formula, space group, method, remark, result
Sc4AsS3, "Cmmm, No. 65", r²SCAN, -, ratio of absorption cross-section to particle volume for a small sphere suspended in water at wavelengths of 400 to 700 nm 24 μm²/μm³; ratio of absorption cross-section to particle volume for a small sphere suspended in water at wavelengths of 700 to 1350 nm 20 μm²/μm³
Zr2CuZn3, "P63/mmc, No. 194", r²SCAN, -, magnetization M 0.41 μB/atom
La2Te4SO14, "P-1, No. 2", r²SCAN, -, modulus of elasticity in shear 19.1 GPa; tensile modulus 49.8 GPa; negative ratio of transverse to axial strain 0.30; crystal density 5.26 g/cc; bulk modulus 39.6 GPa; A^U 2.3
BaMg6Sn2, "P4/mmm, No. 123", r²SCAN, -, computed band gap in the presence of spin-orbit coupling 0.00 eV
CsPbBrCl2, P4/mbm, r2SCAN+rVV10 shifted to the HSE06 gap, -, computed absorption edge offset above Eg 0.05 eV; photon energy at which the direct absorption coefficient reaches 10 μm⁻¹ 3.53 eV; optical absorption coefficient for vertical transitions at a wavelength of 589 nm 0.00 per μm; limiting efficiency of a 0.5-micrometre-thick solar cell based on the direct absorption spectrum 8.9 %
CrPd9In2, P4/mmm, r²SCAN, -, Cr-3d N(EF) per eV per Cr atom 1.08; Pd-4d N(EF) per eV per Pd atom 0.76; In-5s N(EF) per eV per In atom 0.13; In-5p N(EF) per eV per In atom 0.13
NdCo2Ge2, "I4/mmm, No. 139", r²SCAN, -, density of electronic states at εF 0.54 per eV per atom
NiICl, "C2/m, No. 12", r2SCAN+U+rVV10, -, conduction-band effective mass 3.60 m₀
HfSn(PO4)2, "C2/m, No. 12", r²SCAN, -, energy above the hull (EAH) 55 meV atom⁻¹; cohesive energy per atom 5.85 eV atom⁻¹; crystal density 4.85 g/cc; SOC-corrected formation energy -2.589 eV atom⁻¹
Pr2NiO4, "Cmce, No. 64", r2SCAN+U, 4f levels left out; 4f moments left out, "∂Eg/∂p -70.4 meV/GPa; computed derivative of the band gap with respect to ln V 10.4 eV; computed direct band gap deformation potential ∂Eg,dir/∂ln V 8.91 eV; d ln μ/d ln V of the magnetic moment μ 0.09; bulk modulus 147 GPa"
Bi2RuO6, "P42/mnm, No. 136", r²SCAN, -, absolute value of the nuclear quadrupole coupling constant of ruthenium 25.5 MHz; highest NQR transition frequency for Ru 7.29 MHz
Ba2Au3Ga4Sn, "P-4m2, No. 115", r²SCAN, -, ε2^inter(3 eV) 12; ε2^inter(5 eV) 5.8
Ag5Zn6, "Immm, No. 71", r²SCAN, -, free-carrier plasma frequency 7.09 eV; √⟨v_F²⟩ 10.8 ×10⁵ m/s; ρ0 × λ 11.2 ×10⁻¹⁶ Ω m²; lowest free-carrier plasma energy 6.32 eV; largest principal value of ωp 7.49 eV; ρ0λ along the best axis 10.4 ×10⁻¹⁶ Ω m²
Cu4Te5O12Cl4, "P4/n, No. 85", HSE, -, computed band gap 3.61 eV
Zr7Co2Pd2, Imm2, r²SCAN, -, volume 19.5 Å^3/atom
Zr5Fe6Al, "Immm, No. 71", r²SCAN, -, distance between the nearest zirconium and iron atoms 2.69 Å; distance between the nearest iron and aluminum atoms 2.75 Å
Sc4Pd5Zn, "P4/mmm, No. 123", r²SCAN, -, average Bader volume of Sc 10.7 Å3; average Bader volume of Pd 23.0 Å3; average Bader volume of Zn 12.8 Å3
SnBi3, R-3m, r2SCAN+rVV10, -, single-crystal elastic constant C11 70.2 GPa; single-crystal elastic constant C12 26.7 GPa; single-crystal elastic constant C13 26.1 GPa; single-crystal elastic constant C33 32.6 GPa; single-crystal elastic constant C44 11.5 GPa; single-crystal elastic constant C14 9.0 GPa
TaVC, "P3m1, No. 156", r²SCAN, -, average Bader volume of Ta 15.3 Å3; average Bader volume of V 10.9 Å3; average Bader volume of C 10.9 Å3
YPtP, "P63/mmc, No. 194", r²SCAN, -, CIELAB lightness L* 69; a* -1; CIELAB b* 4; C* (CIELAB color) 4
NdOs2B2, "Fddd, No. 70", r²SCAN, -, Nd-5d N(EF) per eV per Nd atom 0.21; Os-5d N(EF) per eV per Os atom 0.57; B-2p N(EF) per eV per B atom 0.11
Zr3CSe3, "P21/m, No. 11", r²SCAN, -, average interband dielectric loss factor ε″ over the 800–2500 nm band 10
BaMg3Ag, "P21/m, No. 11", r²SCAN, -, spectral extent of optical hyperbolicity 0.00 eV; average interband dielectric loss factor ε″ over the 800–2500 nm band 45
Ti4Nb3Sn, "P4/mmm, No. 123", r²SCAN, -, ρλ product along the least favorable axis 23.7 ×10⁻¹⁶ Ω m²